Calculated properties

amorphous SiO2 with 4.1 OH per nm², etch step (*O)SiF3 + HF(g) + HF(g) → *OH + HF(g) + SiF4(g) (HF breaking the last Si-O back bond, with a second HF as the proton's relay; once the site has reacted with 2 HF), at a site where one Si atom starts bonded to F at 1.57, F at 1.57, F at 1.57, O at 1.59 Å, 1.45 nm² cell by transition-state theory on ωB97M-V//r²SCAN+rVV10 with a CCSD(T) cluster correction (remark: r2SCAN+rVV10 missed its lab check on barriers; a higher saddle may lie on the way; a lower path may exist; one patch of a glass that a learned potential made; one site of one small amorphous model; the surface is metastable, as it has a lower form) → log10 of the first-order rate constant in s⁻¹ for reaction of the adsorbed reactant at 25 °C -12.2, log10 of the first-order rate constant in s⁻¹ for reaction of the adsorbed reactant at 250 °C -2.0, log10 of the first-order rate constant in s⁻¹ for reaction of the adsorbed reactant at 600 °C 3.4
clean Si(001)-2×1, with its top layer of Ge, reaction AsH3(g) → AsH2* + H* (dissociative adsorption) at the two atoms of one dimer (bare Ge and bare Ge), 2.36 nm² cell by transition-state theory on HSE06-D3(BJ)//r²SCAN+rVV10 (remark: r2SCAN+rVV10 missed its lab check on barriers) → log₁₀ of the first-order rate constant for reaction from the adsorbed state, in s⁻¹, at 800 °C 8.8, log₁₀ of the first-order rate constant for reaction from the adsorbed state, in s⁻¹, at 1000 °C 9.4
Si(100)-(2×1):H with one H per dimer atom, etch step (*Si)2(*SiH)SiF + HF(g) + H2O(g) → (*Si)2SiF2 + *SiH2 + H2O(g) (HF breaking the Si-Si dimer bond, with H2O as the proton's relay; biaxially strained by -2%), 1.14 nm² cell by transition-state theory on r²SCAN+rVV10 (remark: this method missed its lab check on barriers) → base-10 logarithm of the first-order rate constant in s⁻¹ for reaction of the adsorbed reactant at 25 °C -5.8, base-10 logarithm of the first-order rate constant in s⁻¹ for reaction of the adsorbed reactant at 250 °C 1.4, base-10 logarithm of the first-order rate constant in s⁻¹ for reaction of the adsorbed reactant at 600 °C 5.1